Simulation summary

At the r2SCAN+rVV10 level, a single titanium adatom on a bare InP(110) surface (remark: the adatom is metastable, as it's lower once it enters or rearranges the surface; it lies within the top layers, so is no ordinary adatom) shows a d_min(adatom–P) at the lowest-energy adsorption site of 2.34 Å, a height above the topmost atom of the clean surface at the most stable adsorption site of -0.41 Å, a Bader charge q in the most favorable site of 1.39 e and a magnitude of the Hirshfeld atomic spin population N↑ − N↓ of the adatom at the minimum-energy site of 0.00 μ_B. According to r2SCAN+rVV10//rev-vdW-DF2, SiH3CH3* → SiH2CH3* + H* on Br-precovered, Si-terminated tetragonal MoSi2(112) (6.5 Br/nm²) (slab area 1.24 × 10⁻¹⁴ cm² per cell) (remark: the same calculation in rev-vdW-DF2 missed its lab check on clean surfaces' barriers; the surface itself rearranges; the layer rearranges into a higher form than its reference, and a lower one may exist; the layer has a lower arrangement that the search missed) has a reverse reaction barrier with respect to separately adsorbed products of 1.24 eV. According to HSE06 on r2SCAN geometries, an O atom (bonded to 2 Ga and 1 Zn; 3.07 Å from the defect) at an O vacancy (charge 0; the missing O was bonded to 3 Ga; nearest metals Ga at 1.5 Å, Ga at 1.8 Å, Ga at 2.4 Å, Zn at 3.2 Å and Ga at 3.5 Å) in amorphous Ga-Zn oxide (Ga:Zn = 5:1) (remark: such values missed their lab check; a learned potential made the glass) has an electric quadrupole coupling constant C_Q of the O-17 nucleus of 6.06 MHz. According to r2SCAN, germanium at the coincidence-lattice interface between Ru(0001) and the Ta-terminated (0001) face of WC-type TaN (areal solute density 1/1.01 nm⁻², commensurate 16:13 surface cells, θ = 13.9°, ε(TaN) = 2.2%, 2.2%) (remark: not checked against measurements; an idealized interface, with no sites tried inside the TaN; the host has moments that may be an artifact; the conductor would break within itself first) has a ΔE_seg^s, bulk Ru substitutional site → Ru fracture surface (negative if segregation is favored) of -1.69 eV. At the HSE06 level, Si_C near the nitrided SiO2/4H-SiC(11-20) heterointerface (distance to interface 2: 6.8 Å, within 4H-SiC, site coordination: 4 Si) (remark: one site in one model) shows a net spin magnetic moment in charge state +2 of 2 μ_B, a nearest-neighbour distance of the Si atom (Si–Si), q = +2 of 2.175 Å, a net atomic charge on the Si atom from IAO population analysis, charge state +2 of 0.01 e and a largest Hirshfeld atomic magnetic moment, on Si, in charge state +2 of 0.44 μ_B. At the HSE06 level, a C-for-O substitution neighboring a Sn-for-Hf substitution in monoclinic hafnium oxide (P21/c, no. 14) (on O bonded to 4 Hf at 2.20 Å on average, magnetization 2 μB per cell at charge 0 and 1 μB per cell at charge -1, not the lowest-energy form at charge 0) (remark: one charge is never the lowest (negative U); such values missed their lab check) shows a Franck–Condon energy EFC in final charge state 0, from the ground-state geometry of initial charge state -1 of 0.98 eV, a SHR in charge state 0, from the geometry of charge state -1 of 27, an effective vibrational energy ħΩ of the charge 0 state along the 0/-1 configuration coordinate of 29 meV, a Franck–Condon energy EFC in final charge state -1, from the ground-state geometry of initial charge state 0 of 1.01 eV, a SHR in charge state -1, from the geometry of charge state 0 of 27 and an effective vibrational energy ħΩ of the charge -1 state along the 0/-1 configuration coordinate of 31 meV. According to r2SCAN with HSE06 band edges, K on Al's site in YAl3N4 (Cm) (an ordered alloy, on the 2a site with 4 N neighbours at a mean 1.95 Å, in the growth that favours it most, with chemical potentials relative to the elements of 0 eV for K and -2.23 eV for Al) (remark: a lower state may be missing; the host itself is unstable; the chemical potentials are unsure; not checked against measurements) has an E_f(q = 0, EF = E_VBM) of 4.74 eV. At the HSE06 level, a Mg-for-Ga substitution neighboring a S-for-P substitution in GaP (gallium phosphide) (lowest formation energy configuration for each q) (remark: not checked against measurements) shows a relaxation volume in charge state 0 of 6.8 Å3, a formation energy sensitivity to equibiaxial tensile strain in the (001) plane for the defect with charge 0, ∂E_form/∂ε of -42 meV/%, a lowest slope of formation energy vs. tensile strain among defect orientations, uniaxial stress along [110], charge 0 of -23 meV/% and a maximum ∂E_form/∂ε over orientations, uniaxial tension along [110] with lateral relaxation, charge state 0 of -18 meV/%. According to r2SCAN, PtCoO2 (platinum cobalt oxide) (R-3m, no. 166) (delafossite structure) has a net Bader charge of Pt on the site with 2 O nearest neighbors of 0.48 e, an O Bader charge (3 Co, 1 Pt coordination) of -0.97 e and a net Bader charge of Co on the site with 6 O nearest neighbors of 1.46 e. According to r2SCAN with a full core hole, an O atom (neighbours Ga at 1.93 Å (which has 4 O), In at 2.18 Å (6 O), In at 2.26 Å (4 O), In at 2.27 Å (6 O); 2.56 Å from the defect) at an O vacancy (charge 0; the missing O was bonded to 2 In and 1 Ga; nearest metals In at 1.5 Å, In at 1.8 Å, Ga at 2.2 Å, In at 3.6 Å and Ga at 3.7 Å) in In-Ga-Zn oxide (amorphous, 3:2:1 metal atomic ratio) (remark: such values missed their lab check; a learned potential made the glass; the structure isn't a minimum in HSE06) has a change in oxygen K-edge X-ray absorption onset energy from that of the same atom without the defect of -0.61 eV and a shift of the intensity-weighted mean energy of the O K-edge absorption vs. the same atom with the defect absent of -0.11 eV. At the r2SCAN on HSE06 geometries level, Si on Al's site next to Zr on Al's site in wurtzite AlN (P63mc) (charge 0, spin 1, about C1 symmetry, nucleus: Al with 4 N at 1.84 to 1.91 Å, 3.19 Å from the atom with the most spin) (remark: the isotropic part lacks core polarization) shows a ²⁷Al Fermi contact coupling A_iso of 6.80 MHz and a ²⁷Al anisotropic hyperfine constant b (A∥ = a + 2b) of 0.47 MHz. At the HSE06 level, a Si-for-Al substitution in corundum (alumina) (spin magnetic moments of 0 and 1 μB in charge states +1 and 0, respectively) (remark: one charge is never the lowest (negative U); from an extrapolated curve; such barriers missed their lab check, and real ones can be far lower) shows a classical electron trapping barrier from configuration-coordinate potential energy curves, defect charge +1 before capture of 0.45 eV and a Marcus activation energy for electron capture by the defect in charge state +1 of 0.43 eV.